Simulation summary

compound; system; method; remark; initial-state oxygen 1s core-electron binding energy minus its mean value in the film without defects [eV]; O 1s binding energy shift in the initial-state approximation, relative to the same atom without the defect [eV]
a-InGaZnO (In:Ga:Zn = 2:2:1); "O atom (bonded to 2 Ga and 1 Zn; 3.88 Å from the defect) at interstitial H (charge -1; as a hydroxyl; nearest metals Zn at 2.5 Å, Ga at 2.5 Å, In at 2.7 Å, Ga at 2.8 Å and Ga at 2.8 Å)"; r2SCAN; "not checked against measurements; a learned potential made the glass; metals trap two of the electrons, and in HSE06 such forms are almost never as stable as charge +1; without the cell's charged background, about 0.2 eV higher per unit of positive charge; with the core hole its sign may differ"; -0.01; 0.02
a-InGaZnO (In:Ga:Zn = 5:1:6); "O atom (bonded to 2 In and 2 Zn; 2.82 Å from the defect) at interstitial H (charge -1; as H on metal; nearest metals Zn at 1.7 Å, Zn at 1.7 Å, Zn at 1.8 Å, In at 2.9 Å and Zn at 3.3 Å)"; r2SCAN; "not checked against measurements; a learned potential made the glass; usually not the lowest form at this charge; includes a lasting rearrangement of the glass; without the cell's charged background, about 0.2 eV higher per unit of positive charge; with the core hole its sign may differ"; -0.20; -0.11
amorphous In-Ga-Zn oxide (In:Ga:Zn = 1:1:4); "O atom (bonded to 1 In, 1 Ga and 2 Zn; 3.61 Å from the defect) at interstitial H (charge -1; as H on metal; nearest metals Zn at 1.6 Å, Zn at 1.7 Å, Zn at 2.9 Å, Ga at 3.2 Å and In at 3.5 Å)"; r2SCAN; "not checked against measurements; a learned potential made the glass; usually not the lowest form at this charge; includes a lasting rearrangement of the glass; without the cell's charged background, about 0.2 eV higher per unit of positive charge; with the core hole its sign may differ"; -0.08; 0.09
amorphous Ga2O3; "O atom (bonded to 3 Ga; 3.25 Å from the defect) at interstitial H (charge -1; as H on metal; nearest metals Ga at 1.6 Å, Ga at 2.3 Å, Ga at 2.6 Å, Ga at 2.7 Å and Ga at 3.1 Å)"; r2SCAN; "not checked against measurements; a learned potential made the glass; usually not the lowest form at this charge; includes a lasting rearrangement of the glass; without the cell's charged background, about 0.2 eV higher per unit of positive charge; with the core hole its sign may differ"; 0.37; 0.09